First-principles data

crystal, space group, case, theory, remark, result
ZrCl, P-3m1, "sheet, 2 layers", rVV10, -, cleaving energy 0.35 J m⁻²
CaAg3In, I4mm, "(100) surface, 8.2 Å film", HSE, -, WF 3.70 eV
CsCl-type cesium hydride, -, "(110)-oriented surface, d_slab = 7.9 Å", r²SCAN, -, surface energy per unit area 0.20 J m⁻²
Pb3Hg3SeS5, Cm, -, r²SCAN, doubtful, directional harmonic mean hole mass ⟨1/mh*⟩⁻¹ 0.892 m0